Task: estimate the r2SCAN+rVV10 result for a (2-1-16)-oriented surface of rhombohedral Sn<sub>6</sub>GaTe<sub>8</sub> [R-3].
Answer: surface energy γ 0.28 J/m2

Task: estimate the DFT (r2SCAN) result for the (211) surface of β-brass (CuZn) [Pm-3m].
Answer: surface energy γ 1.41 J/m2

Task: estimate the r2SCAN+D4 result for the (11-20) surface of AlS [R3m].
Answer: surface energy γ 0.99 J/m2

Q: What does DFT (r2SCAN) give for a (130)-oriented surface of orthorhombic AgSc<sub>3</sub>N [Imma]?
A: The surface energy γ is 1.64 J/m2.

Task: estimate the DFT (r2SCAN) result for a (102)-oriented surface of triclinic CrAl<sub>15</sub>Y<sub>16</sub>O<sub>48</sub> [P-1].
Answer: surface energy γ 1.67 J/m2

Q: What does DFT (r2SCAN) give for a (101)-oriented surface of orthorhombic NbLa<sub>2</sub>O<sub>5</sub> [Pnma]?
A: The surface energy γ is 0.54 J/m2.

Q: What does DFT (r2SCAN) give for the (11-20) surface of Y2AuZn16 [R3m]?
A: The surface energy γ is 1.25 J/m2.

Task: estimate the DFT (r2SCAN) result for a (011)-oriented surface of monoclinic CuYSe<sub>2</sub> [P2<sub>1</sub>/c].
Answer: surface energy γ 0.50 J/m2

Task: estimate the DFT (r2SCAN) result for a (11-1)-oriented surface of monoclinic Ti<sub>7</sub>Mg<sub>16</sub>PbO<sub>32</sub> [C2] (remark: may be polar).
Answer: surface energy γ 1.58 J/m2

Task: estimate the DFT (r2SCAN) result for a (100)-oriented surface of tetragonal GaCu<sub>16</sub>B<sub>15</sub>Se<sub>32</sub> [I-4].
Answer: surface energy γ 1.27 J/m2

Q: What does DFT (r2SCAN) give for a (211)-oriented surface of tetragonal SnRhCuS<sub>4</sub> [P4<sub>1</sub>22]?
A: The surface energy γ is 0.73 J/m2.

Task: estimate the DFT (r2SCAN) result for a (101)-oriented surface of tetragonal BiZr<sub>3</sub> [I-4].
Answer: surface energy γ 1.34 J/m2

Task: estimate the DFT (r2SCAN) result for a (112)-oriented surface of tetragonal Ga<sub>3</sub>Nb<sub>5</sub> [I4/mcm].
Answer: surface energy γ 2.30 J/m2

Task: estimate the DFT (r2SCAN) result for a (2-1-16)-oriented surface of rhombohedral InMg<sub>2</sub>SbO<sub>6</sub> [R3] (remark: may be polar).
Answer: surface energy γ 1.68 J/m2

Q: What does DFT (r2SCAN) give for a (11-20)-oriented surface of trigonal Au<sub>3</sub>RbSe<sub>2</sub> [P-3m1]?
A: The surface energy γ is 0.28 J/m2.

Task: estimate the r2SCAN+rVV10 result for a (001)-oriented surface of chalcopyrite SnZnP<sub>2</sub> [I-42d] (remark: may be polar).
Answer: surface energy γ 1.20 J/m2